Simulation summary

Crystal	Symmetry	observed	Method	Calculated bandgap energy [eV]
β-GeSe2	P21/c	band gap = 2.5 eV (crystalline)	HSE06	2.44
BeSiAsP	Cc	-	G0W0 with spin-orbit coupling	1.92
MgAl2O4 spinel	Fd-3m	-	r2SCAN0	8.63
YGa3N4	Cm	-	r²SCAN	1.69